Simulation summary

## cubic Hf3GeO8 (P-43m, no. 215)
DFT-PBEsol results
remark: without LO-TO splitting
ω_max(Γ): 734 1/cm